Relaxed structures from a DFT study of Be on Al's site next to Be on Al's site in AlN (P63mc)

They can include metastable forms and reference structures, such as a clean host or a free molecule. Learned potentials proposed many of the starting structures, and made any amorphous part.

A periodic cell (Al148Be2N150, charge -2), relaxed in DD-r2SCAN (23.6% exact exchange):
300
Lattice="15.468 0 0 -7.734 13.3956 0 0 0 14.8518" pbc="T T T"
Be 6.157 1.734 0.03
Al 0.015 1.782 0.001
Al 9.23 1.781 -0.001
Al 12.366 1.785 0.002
Al -1.546 4.464 0.002
Al 1.558 4.454 0.001
Al 10.82 4.463 0.002
Al 3.095 7.138 0.001
Al 6.187 7.134 0
Al 9.279 7.145 0.001
Al -3.095 7.152 0.002
Al -0.003 7.152 0.002
Al 1.532 9.838 0
Al 4.638 9.825 0.001
Al 7.743 9.828 0
Al -1.568 9.869 -0.001
Al 3.074 12.508 0
Al 6.193 12.504 0.001
Be -3.064 12.554 0.03
N -0.003 1.787 1.894
N 3.087 1.79 1.894
N 6.192 1.788 1.856
N 9.287 1.79 1.895
N 12.375 1.786 1.895
N -1.547 4.465 1.895
N 1.544 4.467 1.894
N 4.636 4.469 1.894
N 7.738 4.468 1.894
N 10.829 4.467 1.895
N -3.094 7.142 1.895
N 0 7.143 1.895
N 3.093 7.146 1.894
N 6.186 7.146 1.893
N 9.28 7.145 1.894
N -4.642 9.818 1.894
N -1.548 9.816 1.895
N 1.547 9.823 1.894
N 4.639 9.824 1.894
N 7.732 9.823 1.893
N -6.193 12.504 1.894
N -3.093 12.497 1.856
N 0.002 12.501 1.896
N 3.094 12.503 1.894
N 6.185 12.502 1.894
Al 4.667 0.877 2.383
Al 7.706 0.905 2.429
Al 6.185 3.538 2.43
Al -4.612 11.628 2.43
Al -1.571 11.627 2.429
Al 1.557 0.893 2.464
Al 10.82 0.895 2.47
Al 13.922 0.893 2.474
Al 0.003 3.57 2.474
Al 3.099 3.563 2.464
Al 9.275 3.57 2.469
Al 12.373 3.572 2.475
Al 1.547 6.25 2.474
Al 4.641 6.243 2.47
Al 7.733 6.245 2.469
Al -1.547 6.253 2.475
Al 10.826 6.252 2.474
Al -3.094 8.936 2.469
Al -0.006 8.936 2.47
Al 3.09 8.931 2.473
Al 6.188 8.93 2.473
Al 9.285 8.934 2.469
Al 1.535 11.616 2.466
Al 4.638 11.612 2.473
Al 7.741 11.613 2.47
N 4.64 0.893 4.334
N 7.737 0.894 4.349
N 6.187 3.576 4.349
N -4.644 11.608 4.349
N -1.546 11.606 4.349
N 1.542 0.893 4.362
N 10.83 0.893 4.366
N 13.92 0.893 4.369
N -0.001 3.573 4.369
N 3.091 3.575 4.362
N 9.283 3.574 4.365
N 12.375 3.572 4.369
N -1.547 6.251 4.369
N 1.546 6.252 4.369
N 4.639 6.254 4.366
N 7.733 6.254 4.366
N 10.827 6.251 4.369
N -3.095 8.927 4.365
N 0.001 8.928 4.366
N 3.093 8.93 4.368
N 6.186 8.931 4.368
N 9.278 8.929 4.366
N 1.55 11.608 4.364
N 4.64 11.609 4.368
N 7.731 11.609 4.366
Al 0.004 1.784 4.948
Al 3.104 1.78 4.923
Al 6.182 1.782 4.911
Al 9.273 1.783 4.936
Al 12.372 1.785 4.95
Al 1.55 4.463 4.948
Al 4.644 4.46 4.935
Al 7.727 4.461 4.936
Al 10.824 4.464 4.949
Al -3.095 7.147 4.949
Al 0 7.146 4.95
Al 3.094 7.143 4.949
Al 6.187 7.143 4.947
Al 9.279 7.145 4.948
Al -4.64 9.831 4.936
Al -1.548 9.831 4.936
Al 1.544 9.826 4.947
Al 4.639 9.824 4.95
Al 7.735 9.824 4.947
Al -6.181 12.502 4.935
Al -3.093 12.509 4.911
Al -0.007 12.506 4.924
Al 3.09 12.503 4.947
Al 6.188 12.502 4.949
Al -1.547 4.465 4.951
N 0 1.786 6.842
N 3.093 1.786 6.824
N 6.187 1.786 6.817
N 9.281 1.786 6.833
N 12.374 1.786 6.844
N -1.547 4.465 6.844
N 1.547 4.465 6.842
N 4.639 4.465 6.833
N 7.733 4.466 6.833
N 10.827 4.465 6.843
N -3.094 7.144 6.843
N 0 7.144 6.844
N 3.093 7.145 6.843
N 6.186 7.145 6.842
N 9.28 7.145 6.842
N -4.641 9.823 6.833
N -1.547 9.823 6.833
N 1.546 9.824 6.842
N 4.64 9.824 6.844
N 7.733 9.824 6.842
N -6.188 12.503 6.833
N -3.094 12.502 6.817
N 0 12.503 6.825
N 3.093 12.503 6.842
N 6.186 12.502 6.843
Al 1.554 0.893 7.421
Al 4.642 0.892 7.405
Al 7.728 0.893 7.412
Al 10.822 0.894 7.425
Al 13.922 0.893 7.428
Al 0.002 3.571 7.427
Al 3.097 3.566 7.421
Al 6.186 3.566 7.414
Al 9.276 3.57 7.423
Al 12.373 3.572 7.428
Al 4.64 6.246 7.425
Al 7.733 6.247 7.425
Al -1.548 6.253 7.428
Al 1.547 6.25 7.428
Al 10.826 6.252 7.427
Al -3.094 8.936 7.423
Al -0.004 8.934 7.425
Al 3.091 8.931 7.428
Al 6.188 8.93 7.428
Al 9.283 8.933 7.425
Al -4.636 11.614 7.414
Al -1.55 11.615 7.412
Al 1.539 11.614 7.423
Al 4.638 11.611 7.428
Al 7.738 11.612 7.425
N 1.552 0.893 9.315
N 4.641 0.893 9.291
N 7.731 0.892 9.301
N 10.824 0.894 9.317
N 13.921 0.894 9.319
N 0.001 3.572 9.319
N 3.096 3.567 9.315
N 6.186 3.569 9.303
N 9.278 3.571 9.315
N 12.373 3.572 9.319
N 4.64 6.248 9.317
N 7.733 6.249 9.318
N -1.547 6.252 9.319
N 1.546 6.25 9.319
N 10.827 6.252 9.318
N -3.094 8.933 9.315
N -0.003 8.932 9.317
N 3.091 8.931 9.32
N 6.187 8.93 9.32
N 9.282 8.932 9.318
N -4.639 11.611 9.303
N -1.548 11.612 9.301
N 1.541 11.612 9.316
N 4.639 11.611 9.32
N 7.736 11.611 9.317
Al 0.007 1.783 9.906
Al 3.109 1.777 9.917
Al 6.181 1.78 9.907
Al 9.268 1.782 9.909
Al 12.371 1.784 9.906
Al -1.546 4.465 9.905
Al 1.553 4.46 9.906
Al 4.645 4.456 9.91
Al 7.725 4.457 9.91
Al 10.822 4.463 9.904
Al -3.095 7.15 9.904
Al 0 7.148 9.906
Al 3.095 7.142 9.907
Al 6.187 7.141 9.906
Al 9.279 7.145 9.907
Al -4.638 9.835 9.91
Al -1.55 9.836 9.909
Al 1.542 9.829 9.907
Al 4.639 9.824 9.907
Al 7.736 9.825 9.906
Al -6.177 12.502 9.91
Al -3.092 12.511 9.907
Al -0.012 12.509 9.914
Al 3.086 12.504 9.907
Al 6.189 12.502 9.907
N 0.004 1.784 11.795
N 3.11 1.776 11.802
N 6.181 1.781 11.775
N 9.271 1.784 11.795
N 12.372 1.784 11.796
N -1.546 4.465 11.795
N 1.55 4.462 11.795
N 4.644 4.459 11.795
N 7.727 4.459 11.796
N 10.825 4.465 11.793
N -3.095 7.146 11.793
N 0 7.147 11.796
N 3.095 7.144 11.796
N 6.186 7.143 11.796
N 9.278 7.146 11.796
N -4.639 9.833 11.796
N -1.55 9.832 11.795
N 1.544 9.828 11.796
N 4.639 9.824 11.796
N 7.734 9.825 11.796
N -6.18 12.502 11.795
N -3.092 12.51 11.775
N -0.012 12.509 11.798
N 3.088 12.503 11.796
N 6.188 12.502 11.796
Al 1.565 0.892 12.39
Al 7.703 0.904 12.43
Al 10.813 0.896 12.386
Al 13.924 0.894 12.382
Al 6.183 3.535 12.429
Al 0.005 3.569 12.382
Al 3.104 3.557 12.39
Al 9.272 3.567 12.385
Al 12.371 3.572 12.381
Al 1.547 6.249 12.382
Al 4.642 6.238 12.386
Al 7.731 6.24 12.386
Al -1.548 6.254 12.381
Al 10.826 6.252 12.381
Al -3.094 8.94 12.385
Al -0.01 8.941 12.386
Al 3.088 8.932 12.383
Al 6.189 8.929 12.383
Al 9.288 8.938 12.386
Al -4.611 11.631 12.429
Al -1.572 11.631 12.43
Al 1.526 11.621 12.391
Al 4.636 11.613 12.383
Al 7.746 11.614 12.386
Al 4.672 0.875 12.479
N 1.555 0.899 14.273
N 4.699 0.859 14.331
N 7.695 0.92 14.292
N 10.818 0.899 14.273
N 13.921 0.896 14.272
N 6.184 3.527 14.29
N -0.001 3.573 14.271
N 3.093 3.562 14.273
N 9.284 3.575 14.269
N 12.374 3.573 14.271
N 1.544 6.249 14.272
N 4.639 6.242 14.274
N 7.734 6.243 14.274
N -1.548 6.25 14.271
N 10.829 6.25 14.27
N -3.094 8.926 14.269
N -0.01 8.935 14.273
N 3.088 8.932 14.273
N 6.187 8.93 14.272
N 9.288 8.934 14.274
N -4.603 11.634 14.29
N -1.59 11.63 14.292
N 1.527 11.621 14.276
N 4.636 11.613 14.273
N 7.741 11.615 14.274
Al 3.167 1.743 14.849
Al 4.663 4.421 14.849
Al 7.705 4.424 14.849
Al -4.62 9.869 14.849
Al -6.137 12.505 14.849
Al -0.072 12.544 14.85

A periodic cell (Al148Be2N150, charge -1, net moment 1 μB), relaxed in r2SCAN:
300
Lattice="15.5355 0 0 -7.7677 13.4541 0 0 0 14.9367" pbc="T T T"
Al -0.001 1.794 0.004
Al 3.107 1.798 0.005
Al 6.213 1.8 0.002
Al 9.319 1.798 0.005
Al 12.427 1.794 0.004
Al -1.555 4.485 0.003
Al 1.556 4.487 0.004
Al 4.664 4.498 0.011
Al 7.762 4.498 0.011
Al 10.87 4.487 0.004
Al -3.112 7.174 0.004
Al 0.003 7.174 0.004
Al 3.116 7.174 0.009
Al 6.213 7.181 0.002
Al 9.31 7.174 0.009
Al -4.67 9.863 0.005
Al -1.555 9.865 0.003
Al 1.56 9.863 0.005
Al 4.669 9.858 0.007
Al 7.757 9.858 0.007
Al -6.22 12.552 0.006
Al -3.11 12.557 0.003
Al 0 12.557 0.003
Al 3.11 12.552 0.006
Al 6.213 12.553 0.003
N -0.002 1.793 1.902
N 3.105 1.798 1.904
N 6.213 1.799 1.901
N 9.321 1.798 1.904
N 12.428 1.793 1.902
N -1.555 4.484 1.902
N 1.554 4.486 1.902
N 4.668 4.514 1.907
N 7.758 4.514 1.907
N 10.871 4.486 1.902
N -3.112 7.173 1.903
N 0.002 7.173 1.903
N 3.115 7.173 1.903
N 9.311 7.173 1.903
N 6.213 7.261 1.883
N 4.73 9.824 1.908
N 7.696 9.824 1.908
N -4.681 9.861 1.903
N -1.555 9.864 1.903
N 1.572 9.861 1.903
N -6.23 12.543 1.906
N 3.121 12.543 1.906
N -3.112 12.556 1.903
N 0.002 12.556 1.903
N 6.213 12.556 1.9
Be 6.213 8.953 2.108
Al 1.55 0.89 2.49
Al 4.66 0.9 2.491
Al 7.766 0.9 2.491
Al 10.876 0.89 2.49
Al 13.981 0.89 2.491
Al 0.002 3.589 2.492
Al 3.119 3.604 2.494
Al 6.213 3.604 2.495
Al 9.306 3.604 2.494
Al 12.423 3.589 2.492
Al -1.555 6.28 2.492
Al 1.568 6.283 2.496
Al 4.707 6.338 2.535
Al 7.719 6.338 2.535
Al 10.858 6.283 2.496
Al -3.119 8.968 2.489
Al 0.009 8.968 2.489
Al 3.154 8.962 2.488
Al 9.272 8.962 2.488
Al 4.686 11.616 2.488
Al 7.74 11.616 2.488
Al -4.671 11.654 2.491
Al -1.555 11.659 2.491
Al 1.561 11.654 2.491
N 1.552 0.893 4.391
N 4.66 0.895 4.391
N 7.766 0.895 4.391
N 10.873 0.893 4.391
N 13.981 0.89 4.392
N 0.001 3.588 4.392
N 3.114 3.593 4.392
N 6.213 3.581 4.39
N 9.311 3.593 4.392
N 12.425 3.588 4.392
N -1.555 6.279 4.392
N 1.564 6.282 4.394
N 4.71 6.302 4.417
N 7.715 6.302 4.417
N 10.861 6.282 4.394
N -3.108 8.969 4.389
N -0.002 8.969 4.389
N 3.101 8.969 4.386
N 9.325 8.969 4.386
N 4.664 11.641 4.391
N 7.762 11.641 4.391
N -4.662 11.658 4.391
N -1.555 11.659 4.391
N 1.552 11.658 4.391
N 6.213 8.857 4.666
Al -0.001 1.792 4.978
Al 3.109 1.8 4.976
Al 6.213 1.799 4.978
Al 9.317 1.8 4.976
Al 12.426 1.792 4.978
Al -1.555 4.485 4.979
Al 1.562 4.489 4.977
Al 4.679 4.522 4.972
Al 7.747 4.522 4.972
Al 10.864 4.489 4.977
Be 6.213 7.125 5.008
Al -3.118 7.174 4.977
Al 0.008 7.174 4.977
Al 3.155 7.17 4.974
Al 9.271 7.17 4.974
Al 4.647 9.842 4.984
Al 7.779 9.842 4.984
Al -4.665 9.86 4.975
Al -1.555 9.863 4.977
Al 1.555 9.86 4.975
Al -6.221 12.549 4.974
Al 3.111 12.549 4.974
Al 6.213 12.543 4.978
Al -3.11 12.557 4.978
Al 0 12.557 4.978
N -0.002 1.794 6.879
N 3.105 1.793 6.878
N 6.213 1.791 6.88
N 9.32 1.793 6.878
N 12.427 1.794 6.879
N -1.555 4.484 6.88
N 1.552 4.484 6.879
N 4.659 4.48 6.878
N 7.767 4.48 6.878
N 10.874 4.484 6.879
N -3.108 7.175 6.879
N -0.002 7.175 6.879
N 3.101 7.178 6.879
N 6.213 7.174 6.856
N 9.324 7.178 6.879
N -4.659 9.866 6.878
N -1.555 9.866 6.879
N 1.549 9.866 6.878
N 4.649 9.872 6.89
N 7.776 9.872 6.89
N -6.216 12.558 6.877
N -3.109 12.556 6.88
N -0.001 12.556 6.88
N 3.106 12.558 6.877
N 6.213 12.558 6.879
Al 4.676 6.289 7.429
Al 7.75 6.289 7.429
Al 6.213 8.946 7.431
Al 1.554 0.897 7.466
Al 4.659 0.898 7.467
Al 7.766 0.898 7.467
Al 10.872 0.897 7.466
Al 13.981 0.896 7.467
Al 0 3.588 7.467
Al 3.111 3.591 7.462
Al 6.213 3.592 7.461
Al 9.315 3.591 7.462
Al 12.425 3.588 7.467
Al -1.555 6.279 7.466
Al 1.557 6.28 7.462
Al 10.869 6.28 7.462
Al -3.109 8.968 7.466
Al -0.001 8.968 7.466
Al 3.103 8.965 7.466
Al 9.322 8.965 7.466
Al -4.663 11.659 7.465
Al -1.555 11.66 7.467
Al 1.553 11.659 7.465
Al 4.66 11.66 7.467
Al 7.766 11.66 7.467
N 1.553 0.897 9.368
N 4.659 0.896 9.369
N 7.767 0.896 9.369
N 10.873 0.897 9.368
N 13.981 0.898 9.369
N -0.002 3.587 9.369
N 3.104 3.586 9.366
N 6.213 3.585 9.365
N 9.321 3.586 9.366
N 12.427 3.587 9.369
N -1.555 6.278 9.369
N 1.55 6.278 9.366
N 4.658 6.278 9.352
N 7.768 6.278 9.352
N 10.875 6.278 9.366
N -3.108 8.969 9.369
N -0.002 8.969 9.369
N 3.102 8.97 9.367
N 6.213 8.972 9.353
N 9.323 8.97 9.367
N -4.662 11.66 9.368
N -1.555 11.66 9.37
N 1.552 11.66 9.368
N 4.659 11.664 9.368
N 7.767 11.664 9.368
Al 4.66 4.489 9.945
Al 7.765 4.489 9.945
Al 3.11 7.173 9.946
Al 6.213 7.175 9.932
Al 9.316 7.173 9.946
Al 4.662 9.864 9.944
Al 7.763 9.864 9.944
Al -0.001 1.794 9.958
Al 3.106 1.796 9.957
Al 6.213 1.796 9.956
Al 9.32 1.796 9.957
Al 12.426 1.794 9.958
Al -1.555 4.485 9.957
Al 1.554 4.485 9.955
Al 10.872 4.485 9.955
Al -3.11 7.175 9.957
Al 0 7.175 9.957
Al -4.663 9.866 9.957
Al -1.555 9.865 9.958
Al 1.553 9.866 9.957
Al -6.216 12.557 9.958
Al -3.109 12.557 9.958
Al -0.001 12.557 9.958
Al 3.106 12.557 9.958
Al 6.213 12.557 9.957
N 4.659 4.485 11.849
N 7.766 4.485 11.849
N 3.106 7.176 11.85
N 6.213 7.175 11.838
N 9.32 7.176 11.85
N 4.658 9.867 11.846
N 7.767 9.867 11.846
N -0.001 1.794 11.859
N 3.105 1.794 11.859
N 6.213 1.794 11.858
N 9.32 1.794 11.859
N 12.427 1.794 11.859
N -1.555 4.485 11.859
N 1.553 4.485 11.858
N 10.873 4.485 11.858
N -3.109 7.175 11.859
N -0.001 7.175 11.859
N -4.662 9.867 11.859
N -1.555 9.866 11.86
N 1.552 9.867 11.859
N -6.215 12.558 11.859
N -3.109 12.557 11.859
N -0.001 12.557 11.859
N 3.106 12.558 11.859
N 6.213 12.557 11.858
Al 4.66 0.898 12.449
Al 7.766 0.898 12.449
Al 13.981 0.896 12.449
Al 0 3.589 12.449
Al 3.11 3.591 12.448
Al 6.213 3.592 12.446
Al 9.316 3.591 12.448
Al 12.425 3.589 12.449
Al -1.555 6.279 12.449
Al 1.556 6.28 12.447
Al 4.663 6.281 12.438
Al 7.763 6.281 12.438
Al 10.869 6.28 12.447
Al -3.11 8.969 12.45
Al 0 8.969 12.45
Al 3.11 8.968 12.444
Al 6.213 8.967 12.431
Al 9.316 8.968 12.444
Al -4.663 11.659 12.45
Al -1.555 11.66 12.449
Al 1.553 11.659 12.45
Al 4.66 11.656 12.446
Al 7.766 11.656 12.446
Al 1.553 0.897 12.451
Al 10.873 0.897 12.451
N 4.66 0.898 14.349
N 7.766 0.898 14.349
N 13.981 0.896 14.349
N 0 3.588 14.349
N 3.11 3.591 14.35
N 6.213 3.592 14.346
N 9.316 3.591 14.35
N 12.426 3.588 14.349
N -1.555 6.279 14.349
N 1.556 6.28 14.347
N 4.662 6.281 14.333
N 7.764 6.281 14.333
N 10.87 6.28 14.347
N 3.11 8.968 14.345
N 6.213 8.97 14.322
N 9.315 8.968 14.345
N -4.663 11.659 14.349
N -1.555 11.66 14.349
N 1.554 11.659 14.349
N 4.66 11.656 14.347
N 7.765 11.656 14.347
N 1.553 0.896 14.352
N 10.873 0.895 14.352
N -3.11 8.97 14.35
N 0.001 8.97 14.35

A periodic cell (Al148Be2N150, charge -2), relaxed in r2SCAN:
300
Lattice="15.5355 0 0 -7.7677 13.4541 0 0 0 14.9367" pbc="T T T"
Be 6.184 1.741 0.03
Al 0.016 1.789 0.002
Al 9.27 1.788 0
Al 12.42 1.792 0.002
Al -1.552 4.484 0.003
Al 1.565 4.473 0.002
Al 10.867 4.482 0.003
Al -3.109 7.183 0.003
Al -0.003 7.183 0.002
Al 3.109 7.169 0.002
Al 6.214 7.165 0.001
Al 9.32 7.176 0.001
Al -1.575 9.913 0
Al 1.539 9.88 0.001
Al 4.658 9.868 0.002
Al 7.776 9.871 0.001
Be -3.077 12.609 0.03
Al 3.087 12.563 0.001
Al 6.22 12.558 0.002
N -0.002 1.795 1.904
N 3.101 1.797 1.904
N 6.219 1.796 1.863
N 9.326 1.798 1.904
N 12.429 1.794 1.904
N -1.554 4.485 1.905
N 1.551 4.486 1.904
N 4.656 4.488 1.903
N 7.771 4.488 1.903
N 10.876 4.486 1.905
N -3.108 7.173 1.905
N 0 7.175 1.904
N 3.106 7.177 1.904
N 6.213 7.177 1.903
N 9.32 7.176 1.904
N -4.662 9.862 1.903
N -1.555 9.86 1.904
N 1.553 9.866 1.903
N 4.66 9.867 1.904
N 7.766 9.866 1.903
N -6.219 12.559 1.903
N -3.107 12.552 1.863
N 0.001 12.556 1.905
N 3.107 12.557 1.903
N 6.212 12.557 1.904
Al 4.688 0.881 2.399
Al 7.739 0.909 2.445
Al 6.212 3.553 2.445
Al -4.632 11.679 2.445
Al -1.579 11.678 2.445
Al 1.564 0.897 2.479
Al 10.867 0.899 2.485
Al 13.983 0.897 2.488
Al 0.003 3.586 2.489
Al 3.113 3.578 2.479
Al 9.315 3.585 2.484
Al 12.427 3.587 2.49
Al -1.554 6.28 2.49
Al 1.554 6.277 2.488
Al 4.661 6.27 2.484
Al 7.766 6.272 2.484
Al 10.873 6.279 2.489
Al -3.108 8.975 2.484
Al -0.006 8.975 2.485
Al 3.103 8.97 2.488
Al 6.215 8.969 2.488
Al 9.326 8.974 2.484
Al 1.541 11.667 2.48
Al 4.658 11.662 2.488
Al 7.775 11.664 2.484
N 1.549 0.897 4.386
N 4.66 0.897 4.359
N 7.77 0.898 4.373
N 10.877 0.897 4.39
N 13.981 0.897 4.392
N -0.001 3.588 4.393
N 3.104 3.591 4.386
N 6.214 3.591 4.374
N 9.323 3.59 4.389
N 12.428 3.588 4.393
N -1.554 6.278 4.393
N 1.553 6.279 4.392
N 4.66 6.281 4.39
N 7.767 6.281 4.39
N 10.874 6.279 4.393
N -3.108 8.966 4.389
N 0.001 8.967 4.39
N 3.107 8.969 4.392
N 6.213 8.97 4.392
N 9.319 8.968 4.39
N -4.664 11.659 4.374
N -1.553 11.657 4.373
N 1.556 11.658 4.387
N 4.66 11.66 4.392
N 7.765 11.659 4.39
Al 6.209 1.79 4.941
Al -3.107 12.563 4.941
Al 0.004 1.792 4.977
Al 3.118 1.788 4.953
Al 9.313 1.791 4.965
Al 12.426 1.792 4.979
Al -1.553 4.484 4.98
Al 1.557 4.482 4.977
Al 4.664 4.479 4.964
Al 7.761 4.48 4.965
Al 10.871 4.484 4.978
Al -3.108 7.178 4.978
Al 0 7.177 4.979
Al 3.108 7.175 4.978
Al 6.214 7.174 4.976
Al 9.319 7.176 4.977
Al -4.66 9.874 4.965
Al -1.555 9.874 4.965
Al 1.551 9.869 4.976
Al 4.66 9.867 4.979
Al 7.769 9.867 4.976
Al -6.208 12.556 4.964
Al -0.007 12.561 4.954
Al 3.103 12.557 4.976
Al 6.215 12.557 4.978
N 0 1.794 6.88
N 3.107 1.794 6.863
N 6.214 1.794 6.856
N 9.321 1.794 6.872
N 12.428 1.794 6.882
N -1.554 4.485 6.882
N 1.554 4.485 6.88
N 4.66 4.485 6.871
N 7.767 4.485 6.872
N 10.874 4.485 6.881
N -3.108 7.176 6.881
N 0 7.176 6.882
N 3.107 7.176 6.881
N 6.213 7.176 6.88
N 9.32 7.176 6.88
N -4.662 9.866 6.872
N -1.554 9.866 6.872
N 1.553 9.867 6.88
N 4.66 9.867 6.882
N 7.767 9.867 6.88
N -6.215 12.557 6.871
N -3.108 12.557 6.856
N 0 12.557 6.864
N 3.106 12.557 6.88
N 6.213 12.557 6.881
Al 4.662 0.896 7.45
Al 1.561 0.897 7.465
Al 7.761 0.897 7.456
Al 10.869 0.898 7.469
Al 13.983 0.897 7.471
Al 0.002 3.586 7.471
Al 3.111 3.581 7.465
Al 6.213 3.581 7.458
Al 9.316 3.585 7.466
Al 12.427 3.587 7.471
Al -1.554 6.28 7.471
Al 1.554 6.277 7.471
Al 4.661 6.273 7.468
Al 7.767 6.275 7.469
Al 10.873 6.279 7.47
Al -3.108 8.975 7.466
Al -0.004 8.973 7.469
Al 3.105 8.97 7.471
Al 6.215 8.969 7.471
Al 9.324 8.972 7.469
Al -4.656 11.664 7.458
Al -1.557 11.666 7.456
Al 1.546 11.664 7.467
Al 4.659 11.662 7.471
Al 7.772 11.662 7.468
N 4.661 0.896 9.345
N 1.559 0.897 9.367
N 7.764 0.896 9.355
N 10.871 0.898 9.37
N 13.982 0.897 9.372
N 0.001 3.587 9.371
N 3.109 3.583 9.367
N 6.213 3.585 9.356
N 9.318 3.586 9.367
N 12.427 3.588 9.371
N -1.554 6.279 9.371
N 1.553 6.278 9.372
N 4.66 6.276 9.37
N 7.767 6.276 9.37
N 10.874 6.279 9.37
N -3.108 8.972 9.367
N -0.003 8.972 9.37
N 3.105 8.97 9.372
N 6.214 8.969 9.372
N 9.323 8.971 9.37
N -4.659 11.662 9.356
N -1.555 11.663 9.355
N 1.548 11.663 9.369
N 4.659 11.661 9.372
N 7.77 11.662 9.37
Al 0.007 1.791 9.963
Al 3.122 1.785 9.974
Al 6.208 1.788 9.966
Al 9.308 1.79 9.967
Al 12.425 1.792 9.963
Al -1.553 4.484 9.963
Al 1.56 4.48 9.963
Al 4.666 4.475 9.967
Al 7.759 4.477 9.967
Al 10.869 4.483 9.962
Al -3.109 7.181 9.962
Al 0 7.179 9.963
Al 3.108 7.173 9.964
Al 6.214 7.172 9.964
Al 9.319 7.177 9.964
Al -4.658 9.877 9.967
Al -1.557 9.879 9.967
Al 1.549 9.872 9.965
Al 4.659 9.867 9.964
Al 7.77 9.868 9.964
Al -6.204 12.557 9.967
Al -3.105 12.565 9.966
Al -0.012 12.564 9.972
Al 3.1 12.558 9.965
Al 6.216 12.557 9.964
N 6.208 1.788 11.843
N -3.106 12.565 11.843
N 0.004 1.792 11.861
N 3.123 1.784 11.869
N 9.312 1.792 11.861
N 12.426 1.792 11.862
N -1.553 4.484 11.861
N 1.557 4.482 11.861
N 4.664 4.478 11.861
N 7.76 4.478 11.862
N 10.872 4.484 11.86
N -3.108 7.177 11.86
N 0 7.178 11.862
N 3.108 7.175 11.863
N 6.213 7.174 11.862
N 9.319 7.177 11.863
N -4.659 9.876 11.862
N -1.557 9.875 11.861
N 1.551 9.87 11.863
N 4.659 9.867 11.863
N 7.768 9.867 11.862
N -6.207 12.557 11.861
N -0.012 12.564 11.865
N 3.102 12.557 11.863
N 6.215 12.556 11.863
Al 1.572 0.896 12.462
Al 7.736 0.908 12.503
Al 10.861 0.899 12.458
Al 13.984 0.897 12.454
Al 0.005 3.585 12.453
Al 3.117 3.572 12.462
Al 6.21 3.551 12.501
Al 9.312 3.583 12.457
Al 12.425 3.587 12.453
Al -1.555 6.281 12.453
Al 1.554 6.276 12.454
Al 4.662 6.265 12.458
Al 7.765 6.268 12.458
Al 10.873 6.279 12.453
Al -3.108 8.979 12.457
Al -0.01 8.98 12.458
Al 3.102 8.971 12.454
Al 6.216 8.968 12.454
Al 9.329 8.977 12.458
Al -4.631 11.682 12.501
Al -1.579 11.681 12.503
Al 1.533 11.672 12.463
Al 4.656 11.663 12.454
Al 7.78 11.665 12.458
Al 4.691 0.879 12.552
N 1.562 0.902 14.353
N 4.721 0.862 14.413
N 7.726 0.925 14.373
N 10.865 0.903 14.354
N 13.982 0.9 14.352
N 6.211 3.54 14.372
N -0.001 3.588 14.351
N 3.107 3.577 14.353
N 9.324 3.59 14.35
N 12.428 3.589 14.351
N -1.555 6.278 14.351
N 1.55 6.277 14.352
N 4.659 6.269 14.354
N 7.768 6.27 14.354
N 10.876 6.278 14.351
N -3.108 8.965 14.35
N -0.01 8.974 14.354
N 3.101 8.971 14.353
N 6.214 8.969 14.353
N 9.329 8.973 14.354
N -4.621 11.687 14.372
N -1.599 11.682 14.373
N 1.533 11.672 14.357
N 4.656 11.664 14.353
N 7.775 11.666 14.354
Al 3.182 1.751 14.935
Al 4.684 4.44 14.935
Al 7.738 4.443 14.935
Al -4.64 9.913 14.935
Al -6.164 12.559 14.935
Al -0.072 12.599 14.935
